Simulation summary

| formula | space group | case | theory | remark | result | expt. |
|---|---|---|---|---|---|---|
| Al3 As1 P2 | P3m1, No. 156 | +1.5% uniaxial strain parallel to [1-100] | PET-OMAD-S (machine-learned potential) | - | energy relative to the unstrained structure 1.667 meV atom⁻¹; stress along the uniaxial loading direction (positive for tension) 1.654 GPa | - |
| Mg3 Mn1 O4 | Pm-3m, No. 221 | - | DFT (PBEsol) | - | highest zone-center phonon frequency of the computed cell 548.5 1/cm; maximum atom-resolved spin moment 4.245 μ_B | - |
| F6 Ga1 Nb1 | P312, No. 149 | - | DFT (PBEsol) | without LO-TO splitting | highest-frequency Γ mode without LO–TO splitting 650 1/cm | - |
| Li2 O1 | P42/mnm, No. 136 | - | r2SCAN+rVV10 | - | calculated band gap 4.19 eV | Li2 O1 (Fm-3m): band gap = 8.0 eV (single crystal) |
| B1 P1 Si2 | I-42d, No. 122 | under 2 GPa | HSE06 hybrid DFT | without LO-TO splitting | highest-frequency Γ mode without LO–TO splitting 794 1/cm | - |
| At4 Cd4 Cl3 F1 | I-42m, No. 121 | - | BEEF-vdW | - | m_e* 0.14 m₀ | - |
| Bi3 La3 Se1 Te2 Y3 | Cm, No. 8 | under 4 GPa | vdW-DF-cx | - | V/N 29.4 Å³ per atom | - |
| Cs1 F4 Li1 Rb2 | Imm2, No. 44 | - | r2SCAN+D3(BJ) | - | calculated lowest direct bandgap 5.933 eV | - |